PBEsol run on Ba2SnGe in Amm2, (001) in-plane biaxial strain of +2.25% finished: density of states within about 0.2 eV of the Fermi level = 0.357 states/eV per atom, mean Fermi velocity = 2.929 10⁵ m/s, energy relative to the unstrained cell = 6.287 meV/atom, mean in-plane stress, positive in tension = 1.324 GPa
HSE06 run on NbMo2Se2Te4 in P3m1, (0001) in-plane biaxial strain of -1.5% finished: density of states within about 0.2 eV of the Fermi level = 0.404 states/eV per atom
PBEsol run on Ni3PtAl4 in Pmmm finished: density of states within about 0.2 eV of the Fermi level = 0.356 states/eV per atom, shear modulus (Hill average) = 67.68 GPa, Young's modulus (Hill average) = 180.3 GPa, Poisson's ratio (Hill average) = 0.332, longitudinal speed of sound in a polycrystal = 5.809 km/s, transverse speed of sound in a polycrystal = 2.911 km/s
TM run on CuZrSn in P6_3mc finished: density of states within about 0.2 eV of the Fermi level = 0.412 states/eV per atom
HISS run on LaPt2Si2 in I4/mmm finished: density of states within about 0.2 eV of the Fermi level = 0.416 states/eV per atom
r²SCAN run on ScPtPdIn in F-43m, -3.6% equibiaxial strain in (111), other strain components zero finished: density of states within about 0.2 eV of the Fermi level = 0.427 states/eV per atom, mean Fermi velocity = 7.114 10⁵ m/s, energy relative to the unstrained cell = 53.84 meV/atom, mean in-plane stress, positive in tension = -15.11 GPa
rVV10 run on Zr3Se2Te4 in P-3m1 finished: density of states within about 0.2 eV of the Fermi level = 0.315 states/eV per atom, shear modulus (Hill average) = 19.97 GPa, Young's modulus (Hill average) = 49.37 GPa, elastic constant C11 = 78.78 GPa, elastic constant C12 = 17.47 GPa, elastic constant C13 = 14.09 GPa
LAK run on Nb2AuC in R-3m finished: density of states within about 0.2 eV of the Fermi level = 0.485 states/eV per atom, mean Fermi velocity = 4.906 10⁵ m/s
LDA run on InGaAsSb in P4mm finished: density of states within about 0.2 eV of the Fermi level = 0.373 states/eV per atom, mean Fermi velocity = 8.020 10⁵ m/s
HSEsol run on ZrRuRhGa in F-43m, shear strain of +2.25% between the [110] and [001] directions finished: density of states within about 0.2 eV of the Fermi level = 0.035 states/eV per atom, energy relative to the unstrained cell = 2.891 meV/atom, shear stress = 2.754 GPa
TPSS run on nickel monoaluminide in Pmmn, in the unit cell of NiSi finished: density of states within about 0.2 eV of the Fermi level = 0.542 states/eV per atom, mean Fermi velocity = 4.893 10⁵ m/s
PBEsol run on Ru2Cu in P6_3/mmc finished: density of states within about 0.2 eV of the Fermi level = 1.148 states/eV per atom, Drude plasma energy (mean over directions) = 6.862 eV, Drude plasma energy (in the basal plane) = 7.384 eV, Drude plasma energy (along c) = 5.676 eV, resistivity times mean free path, ρλ (mean over directions) = 5.192 10⁻¹⁶ Ω m², resistivity times mean free path, ρλ (in the basal plane) = 4.451 10⁻¹⁶ Ω m²
revTPSS run on HfPdNi2Ge2 in P4mm, (001) in-plane biaxial strain of +3% finished: density of states within about 0.2 eV of the Fermi level = 0.919 states/eV per atom
PBEsol run on Ti2AlRh in P4/mmm finished: density of states within about 0.2 eV of the Fermi level = 1.079 states/eV per atom, mean Fermi velocity = 3.283 10⁵ m/s, shear modulus (Hill average) = 33.49 GPa, Young's modulus (Hill average) = 93.84 GPa, elastic constant C11 = 164.0 GPa, elastic constant C12 = 149.9 GPa
WC run on Ca2Ag3La in P4/mmm finished: density of states within about 0.2 eV of the Fermi level = 0.846 states/eV per atom
HSE06 run on Ir5Al3 in Cmmm finished: density of states within about 0.2 eV of the Fermi level = 0.362 states/eV per atom
r²SCAN run on IrCuAl2 in P-6m2, in the unit cell of NiCuAl2 finished: density of states within about 0.2 eV of the Fermi level = 0.463 states/eV per atom, Drude plasma energy (mean over directions) = 6.935 eV, Drude plasma energy (in the basal plane) = 6.033 eV, Drude plasma energy (along c) = 8.455 eV, resistivity times mean free path, ρλ (mean over directions) = 8.307 10⁻¹⁶ Ω m², resistivity times mean free path, ρλ (in the basal plane) = 9.397 10⁻¹⁶ Ω m²
WC run on Ti2RhN in R-3m finished: density of states within about 0.2 eV of the Fermi level = 0.817 states/eV per atom, mean Fermi velocity = 2.946 10⁵ m/s
HSE06 run on Ti2HfSb in P4/mmm, in the unit cell of Ti2NbSb finished: density of states within about 0.2 eV of the Fermi level = 0.692 states/eV per atom, mean Fermi velocity = 3.476 10⁵ m/s
r²SCAN run on TaV3CN in Cm (remark: doubtful: the cells may differ in a second way, such as a distortion that only some of them made, so their differences needn't come from the stated change) finished: density of states within about 0.2 eV of the Fermi level = 0.557 states/eV per atom, Drude plasma energy (mean over directions) = 4.027 eV, resistivity times mean free path, ρλ (mean over directions) = 11.97 10⁻¹⁶ Ω m²
HSEsol run on La2Cu in I4/mcm finished: density of states within about 0.2 eV of the Fermi level = 0.956 states/eV per atom, shear modulus (Hill average) = 6.16 GPa, Young's modulus (Hill average) = 17.56 GPa, elastic constant C11 = 58.90 GPa, elastic constant C12 = 46.99 GPa, elastic constant C13 = 31.42 GPa
HSE06 run on CaNiSi in P4/nmm finished: density of states within about 0.2 eV of the Fermi level = 0.509 states/eV per atom
r2SCAN+rVV10+SOC run on TaW2Ru in C2/m finished: density of states within about 0.2 eV of the Fermi level = 0.696 states/eV per atom, mean Fermi velocity = 4.884 10⁵ m/s
r2SCAN+rVV10 run on ZrWS4 in P-6m2 finished: density of states within about 0.2 eV of the Fermi level = 0.311 states/eV per atom
optPBE-vdW run on GaGe in Cm finished: density of states within about 0.2 eV of the Fermi level = 0.245 states/eV per atom, mean Fermi velocity = 9.540 10⁵ m/s
PBEsol run on AuMgCuZn in F-43m finished: density of states within about 0.2 eV of the Fermi level = 0.260 states/eV per atom, mean Fermi velocity = 12.63 10⁵ m/s, elastic constant C11 = 110.4 GPa, elastic constant C12 = 115.6 GPa, elastic constant C44 = 82.13 GPa, Drude plasma energy (mean over directions) = 8.621 eV
MS2 run on TiVSi in P4/nmm finished: density of states within about 0.2 eV of the Fermi level = 0.528 states/eV per atom
r²SCAN run on LaAg4In in Cmmm finished: density of states within about 0.2 eV of the Fermi level = 0.449 states/eV per atom, Drude plasma energy (mean over directions) = 4.616 eV, resistivity times mean free path, ρλ (mean over directions) = 15.52 10⁻¹⁶ Ω m²
HSE06 run on ScLa2 in C2/c finished: density of states within about 0.2 eV of the Fermi level = 1.381 states/eV per atom
r2SCAN+SOC run on Sn2CGe in P6_3mc finished: density of states within about 0.2 eV of the Fermi level = 0.166 states/eV per atom
OFR2 run on Mg2ZrRh4Ge in P4/mmm finished: density of states within about 0.2 eV of the Fermi level = 0.262 states/eV per atom
LAK run on MgZrNi4 in F-43m finished: density of states within about 0.2 eV of the Fermi level = 0.633 states/eV per atom